Calculated properties

As measured, Cr2S3 (R-3) has an ordered moment of 1.82 μB (β, for Cr, 4.2 K, Cr III site). We ran r2SCAN on rhombohedral Cr2S3 (R-3, rhombohedral) (remark: the magnetic order is undecided) and found that its largest atomic moment is 2.65 μB, its magnetisation is 0.00 T and its lead of parallel spins over the best other order is -21 meV per magnetic atom.
When TaMg2ON2 (P6_3/mmc, hexagonal) is calculated with r2SCAN, the shear modulus is 158 GPa and the Young's modulus is 381 GPa.
We ran r2SCAN on ZnSc8Hf6N15 (R3m) and found that its volume is 11.5 Å³ per atom.
We ran r2SCAN on Hf3O (R-3c, rhombohedral) and found that its net magnetic moment is 0.00 μB per atom.
We ran r2SCAN on MoTa2CN2 (Amm2, orthorhombic) and found that its formation energy is -0.93 eV per atom.
We ran r2SCAN on Cu3GeSe4 (I-42m, tetragonal) and found that its density is 5.70 g/cm³, its energy above competing phases is -15 meV/atom, its cohesive energy is 3.52 eV/atom and its states at Fermi level is 0.52 per eV per atom.
When W2VB6 (R-3m, rhombohedral) is calculated with r2SCAN, the calculated band gap is 0.00 eV.
When an Al2InSb3(01-14) slab (P3m1, trigonal) is calculated with r2SCAN+rVV10, the surface energy is 0.67 J/m².
When PtSiS3 (C2/m) is calculated with HSE06, the calculated band gap is 2.70 eV.
We ran r2SCAN+rVV10 on Sr3Si4As (R-3m, rhombohedral) and found that its volume is 25.1 Å³ per atom.
When NiAs-type SnIr is calculated with Meep, on r2SCAN, the contrast of the mask's dense lines is 93.1 % and the mask's difference in best focus between two pitches is 8.4 nm.
In experiments on BeNaSb (P63/mmc), the density is 3.71 g/cm³ (Ni2In type, directly measured density). We ran r2SCAN+rVV10 on BeNaSb (P6_3/mmc, hexagonal) and found that its density is 3.76 g/cm³, its energy above competing phases is 4 meV/atom and its cohesive energy is 2.89 eV/atom.